Computed values

When N substituting for Si at the TiSi(010)/Si(110) interface (1.59×10¹⁴ per cm²) is calculated with r²SCAN (remark: another sort of site lies lower; a nearly equal site gives another shift; the contact is strongly strained; an idealized interface; this method failed its lab check), the energy relative to the main interface site (as an interstitial, in the interior of TiSi) is 1.15 eV and the energy relative to the main interface site (in place of Si, in the interior of TiSi) is 1.60 eV.

When magnesium occupying Ge or Si lattice sites at the interface of Si$_{0.5}$Ge$_{0.5}$ on (001)-oriented silicon (1.69×10¹⁴ per cm²) is calculated with HSE (remark: the alloy is an ordered stand-in), the energy relative to the main interface site (in place of Si, in the interior of Si) is 0.53 eV, the energy relative to the main interface site (in place of Ge, in the second atomic layer of Si0.5Ge0.5) is 0.13 eV, the energy relative to the main interface site (in place of Si, in the second atomic layer of Si0.5Ge0.5) is 0.00 eV and the energy relative to the main interface site (in place of Si, in the interior of Si0.5Ge0.5) is -0.06 eV.

We ran HSE on interstitial H at the In$_{0.5}$Al$_{0.5}$As/In$_{0.5}$Ga$_{0.5}$As(001) interface (1.44×10¹⁴ per cm²) and found that its energy relative to the main interface site (as an interstitial, in the interior of In0.5Ga0.5As) is -0.02 eV, its energy relative to the main interface site (as an interstitial, in the interface) is 0.00 eV and its energy relative to the main interface site (as an interstitial, in the interior of In0.5Al0.5As) is 0.24 eV.

We ran r²SCAN on Pt dopant on the interfacial Ti site of the TiSi(001)/Si(111) contact (1.95×10¹⁴ per cm²) (remark: another sort of site lies lower; the contact is strongly strained; an idealized interface; this method failed its lab check) and found that its energy relative to the main interface site (in place of Si, in the interior of Si) is 0.43 eV, its energy relative to the main interface site (in place of Si, in the second atomic layer of Si) is -0.49 eV, its energy relative to the main interface site (in place of Si, in the first atomic layer of Si) is -0.50 eV, its energy relative to the main interface site (in place of Ti, in the second atomic layer of TiSi) is 0.25 eV, its energy relative to the main interface site (in place of Ti, in the first atomic layer of TiSi) is 0.00 eV and its energy relative to the main interface site (in place of Ti, in the third atomic layer of TiSi) is 0.20 eV.

When S in place of Si at the interface of CoSi2(001) on Si(001), with half a plane of Co (1.69×10¹⁴ per cm²) is calculated with r²SCAN (remark: another sort of site lies lower; the contact is strongly strained; a lone dopant may differ; an idealized interface; this method failed its lab check), the energy relative to the main interface site (in place of Si, in the interior of Si) is 1.46 eV, the energy relative to the main interface site (in place of Si, in the seventh atomic layer of Si) is 1.38 eV, the energy relative to the main interface site (in place of Si, in the third atomic layer of Si) is 0.67 eV, the energy relative to the main interface site (in place of Si, in the second atomic layer of Si) is 0.35 eV, the energy relative to the main interface site (in place of Si, in the first atomic layer of Si) is 0.16 eV and the energy relative to the main interface site (as an interstitial, in the interface) is -0.03 eV.

When interstitial hydrogen at the interface between C49-TiSi$_{2}$(010) and Si(001) (1.69×10¹⁴ per cm²) is calculated with r²SCAN (remark: another sort of site lies lower; the contact is strongly strained; an idealized interface; this method failed its lab check), the energy relative to the main interface site (as an interstitial, in the interior of Si) is 1.54 eV, the energy relative to the main interface site (as an interstitial, in the interface) is 0.00 eV, the energy relative to the main interface site (in place of Si, in the first atomic layer of C49-TiSi2) is 0.00 eV, the energy relative to the main interface site (in place of Si, in the interior of C49-TiSi2) is 0.77 eV and the energy relative to the main interface site (as an interstitial, in the interior of C49-TiSi2) is 0.93 eV.

We ran r²SCAN on Br as an interstitial at the interface of GaP on Si(001) (1.69×10¹⁴ per cm²) and found that its energy relative to the main interface site (as an interstitial, in the interior of Si) is 0.28 eV, its energy relative to the main interface site (as an interstitial, in the interface) is 0.00 eV and its energy relative to the main interface site (as an interstitial, in the interior of GaP) is 0.40 eV.

We ran r²SCAN on P substituting for Ge at the PdGe(001)/Ge(111) interface (1.2×10¹⁴ per cm²) (remark: an idealized interface; this method failed its lab check) and found that its energy relative to the main interface site (in place of Ge, in the interior of Ge) is 1.20 eV, its energy relative to the main interface site (in place of Ge, in the sixth atomic layer of Ge) is 1.03 eV, its energy relative to the main interface site (in place of Ge, in the third atomic layer of Ge) is 0.77 eV, its energy relative to the main interface site (in place of Ge, in the first atomic layer of Ge) is 0.38 eV, its energy relative to the main interface site (in place of Ge, in the first atomic layer of PdGe) is 0.00 eV and its energy relative to the main interface site (in place of Ge, in the interior of PdGe) is 0.73 eV.